Simulation summary

compound & space group & case & theory & remark & result \\
\hline
orthorhombic Ta2Si2O7 & Cmc2_1, #36 & - & HSE06 hybrid DFT & - & formation energy from the elements -2.16 eV/atom \\
orthorhombic Nb36MnSi23(102) slab & Pmm2, #25 & non-spin-polarized & DFT (PBEsol) & - & surface energy 2.56 J m⁻² \\
trigonal InSiS3 & P-31m, #162 & - & HSE06 hybrid DFT & - & computed electronic band gap 2.10 eV \\
orthorhombic AgIn3Sb2Te2 & Cmm2, #35 & elements: metals & r2SCAN+rVV10 & - & formation energy of the most stable exchange antisite pair 0.12 eV \\
triclinic Bi4O7 & P-1, #2 & - & r2SCAN meta-GGA & - & formation energy from the elements -1.20 eV/atom \\
cubic barium zinc tungstate & Fm-3m, #225 & - & derived from HSE06, and from the study of self-trapping (r2SCAN, with the carrier's self-interaction removed), with any spin-orbit correction & - & computed bandgap with any SOC correction, minus the depth of the electron polaron level 3.14 eV \\
trigonal AgVTeO6 & P-31c, #163 & - & r2SCAN+U & - & surface V_O formation energy 1.51 eV \\
monoclinic Nb3O2Te4 & C2/m, #12 & - & r2SCAN+rVV10 & the magnetic order is undecided & max. atomic moment 0.15 μB; saturation magnetization 0.00 T; magnitude of the spin polarization at the Fermi level 0.00 %; E(lowest non-FM order) − E(FM) -1 meV per magnetic atom \\